formula	symmetry	functional	VB-edge spin splitting Δv from r2SCAN [meV]	valence-band-edge Rashba constant calculated with r²SCAN [eV Å]	r²SCAN spin-splitting energy ΔE at the CBM [meV]	r²SCAN conduction-band-edge Rashba constant [eV Å]	valley splitting Δv of the valence band edge at the r²SCAN level [meV]
PbSi2O6	P-31m	r2SCAN with spin-orbit coupling	0.000	0.00	0.000	0.00	0.000
Ba3Sc2O5I2	I4/mmm	r2SCAN with spin-orbit coupling	0.000	0.00	0.000	0.00	0.000